First-principles data

Task: estimate the DFT (r2SCAN) result for Cs2K2NiO4 [Pmmn] (remark: the magnetic order is undecided).
Answer: magnetic moment 0.44 μB per atom

Task: estimate the r²SCAN+U result for K4Ni3F12 [P4/mmm].
Answer: largest atomic moment 1.71 μB, magnetisation 0.00 T and lead of parallel spins over the best other order -44 meV per magnetic atom

Q: What does DFT (r2SCAN) give for CaTi2O5 [Pmmn]?
A: The density is 3.49 g/cm³, the energy above competing phases is 17 meV/atom and the cohesive energy is 6.59 eV/atom.

Task: estimate the DFT (PBE) result for HfNiAl [P-62m].
Answer: volume 15.8 Å³ per atom

Q: What does r²SCANh give for rhombohedral double perovskite Ba2BiSbO6?
A: The formation energy is -2.23 eV per atom.

Task: estimate the DFT (r2SCAN) result for MnBe2 [P63/mmc].
Answer: largest atomic moment 3.06 μB, magnetisation 0.00 T, size of the spin polarisation at Fermi level 0.0 % and lead of parallel spins over the best other order -225.9 meV per magnetic atom

Task: estimate the r²SCAN+D4 result for As2TeSeS [P1].
Answer: density 4.49 g/cm³ and energy above competing phases 57 meV/atom

Task: estimate the r²SCAN+U result for Pb2NiWO6 [R3].
Answer: volume 12.6 Å³ per atom

Q: What does r²SCAN+U give for Li2CoTcO4 [Cm]?
A: The formation energy is -1.85 eV per atom.

Q: What does DFT (r2SCAN) give for Na3Fe4S6 [Cm]?
A: The density is 2.90 g/cm³, the cohesive energy is 3.86 eV/atom and the states at Fermi level is 0.633 per eV per atom.

Q: What does rev-vdW-DF2 give for IrTeI [F-43m]?
A: The formation energy is -0.13 eV per atom.

Q: What does DFT (r2SCAN) give for Fe2(NH3)2Se3 [R32]?
A: The computed least direct gap is 1.45 eV.

Q: What does DFT (r2SCAN) give for Rb2Pb2O3 [I213]?
A: The electronic permittivity by r2SCAN is 4.51.

Task: estimate the DFT (r2SCAN) result for Na5Ni3O8 [C2/m].
Answer: volume 9.9 Å³ per atom

Task: estimate the DFT (PBE) result for BaSn(SO4)2 [C2].
Answer: formation energy -1.77 eV per atom

Task: estimate the r²SCAN+rVV10 result for CaBiO2Br [Cmcm].
Answer: formation energy -2.16 eV per atom